We ran HSE06 hybrid DFT on TiAg5 (Cmmm) (on the lattice of MnAg5) and found that its net magnetic moment is 0.29 μB/atom.
When orthorhombic Sn2Fe5Si (Cmmm) (+3% uniaxial strain along [010]) is calculated with HSE06 hybrid DFT (remark: not the ground state; doubtful: the cells may be in different spin or electronic states, so their differences needn't come from the stated change), the net magnetic moment is 1.14 μB/atom.
When MnAs (Pnma) (on the lattice of MnP) is calculated with HSEsol, the net magnetic moment is 1.00 μB/atom. Measurements on unstrained MnAs (NiAs type, P63/mmc) find a saturation moment per atom of 1.7 μB (extrapolated to 0 K, magnetization).
We ran TASK on tetragonal CuEuSF (P4/nmm) and found that its net magnetic moment is 1.75 μB/atom.
When an atomically thin sheet of NpSO5 (+3.6% biaxial strain in its plane) is calculated with GGA-PBEsol, the net magnetic moment is 0.14 μB/atom.
When Gd4PtHg2Ga (Pmmm) (-2.25% uniaxial strain along [010]) is calculated with r2SCAN meta-GGA, the net magnetic moment is 3.68 μB/atom.
When tetragonal MnMoAs (P4/nmm) (+3% uniaxial strain along [100], other dimensions held) is calculated with EV93, the net magnetic moment is 0.00 μB/atom.
We ran GAM on MnFe2PtCo2 (Cmmm) (remark: doubtful: the cells may differ in a second way, such as a distortion that only some of them made, so their differences needn't come from the stated change) and found that its net magnetic moment is 2.32 μB/atom.